Calculated properties

According to LDA on r²SCAN+rVV10 geometries, a ferroelectric Pca2_1 Hf₀.₅Zr₀.₅O₂(001) film sandwiched between Ti-terminated TiN(111) electrodes under short-circuit conditions (8 cation planes thick, ordered alloy, rock-salt TiN strained to fit the film, abrupt single-domain model, polarization counted from cubic fluorite, with Ta in place of the metal of the electrode's first plane at its top interface) (remark: not checked against measurements; such voltages were far off in lab checks, mostly with the wrong sign) has a (φ_n^top − φ_n^bottom)/e at zero displacement field of 0.42 V.